Simulation summary

When monoclinic AlHBr [C2/m, No. 12] (on the lattice of InHBr) is calculated with DFT (r2SCAN) (remark: doubtful: it relaxed to a cell whose proportions differ from the given one's by over 8%), the lowest optical phonon frequency at Γ (imaginary shown as negative) is -42.71 cm-1, the average ε∞ is 3.716 and the long-wavelength refractive index n∞ averaged over polarisation directions is 1.928.
We ran hybrid DFT (HSE06) on rhombohedral Al3Ga2PN4 [R3m, No. 160] and found that its formation energy from the elements is -0.75 eV atom⁻¹.
When orthorhombic Si2Ge3C [Imm2, No. 44] (-0.5% biaxial strain in the (001) plane) is calculated with DFT (PBEsol), the lowest optical phonon frequency at Γ (imaginary shown as negative) is 87.51 cm-1.
We ran SCAN+rVV10 on Mg4Cu3In [P4/mmm] and found that its mean atomic volume is 16.3 Å^3/atom.
When cubic Ga3ZnN4 [P-43m, No. 215] is calculated with BEEF-vdW, the mean atomic volume is 12.1 Å^3/atom.
When V2MoRu [P4/mmm] (on the lattice of Nb2MoRu) is calculated with vdW-DF2, the DOS near EF (about ±0.2 eV) is 0.794 states/eV per atom and the average Fermi velocity is 3.145 10⁵ m/s.
We ran DFT (r2SCAN) on tetragonal Cs2Mg2SbBi [P4mm, No. 99] (remark: without LO-TO splitting) and found that its highest phonon wavenumber at q = 0 (without LO–TO splitting) is 248 cm-1.
We ran DFT (PBEsol) on TaNb3CN [Cm] (remark: without LO-TO splitting) and found that its highest phonon wavenumber at q = 0 (without LO–TO splitting) is 692 cm-1.